{"compound": "gaseous MoO2(Me-amd)", "system": "name: (N,N'-dimethylacetamidinato)dioxomolybdenum", "method": "binary-encounter-Bethe (BEB) theory on G0W0 levels//ωB97X-D3(BJ)", "remark": "not checked against measurements", "total electron ionization cross section at 8 eV [Å²]": 0.0208, "total electron ionization cross section at 10 eV [Å²]": 0.304, "total electron ionization cross section at 12 eV [Å²]": 1.07, "total electron ionization cross section at 15 eV [Å²]": 3.20, "total electron ionization cross section at 20 eV [Å²]": 7.94, "total electron ionization cross section at 30 eV [Å²]": 15.0}